Calculated properties

At the HSE06 level, a pair made of Sc substituting for Al and B substituting for Al in AlN (charge -1, spin 1/2, about C1 symmetry, nucleus: Al with 4 N at 1.88 to 1.90 Å, 5.31 Å from the atom with the most spin) (remark: the isotropic part lacks core polarization) shows a ²⁷Al Fermi contact coupling A_iso of 53.4 MHz and an axial part b of the aluminum-27 hyperfine interaction (A∥ = A_iso + 2b) of 2.14 MHz.

According to r²SCAN on HSE06 geometries, a pair made of an Al-site vacancy and Hf substituting for Al in θ-Al2O3 in C2/m, no. 12 (charge 0, spin 1, on the Al site with 4 O at a mean 1.77 Å and the Al site with 4 O at a mean 1.77 Å, about Cs symmetry, nucleus: Al with 4 O at 1.75 to 1.79 Å, 3.17 Å from the atom with the most spin, mean of 2 alike) (remark: the ground state is unsure; the isotropic part lacks core polarization) has a ²⁷Al Fermi contact coupling A_iso of -2.24 MHz and an axial part b of the aluminum-27 hyperfine interaction (A∥ = A_iso + 2b) of 0.24 MHz.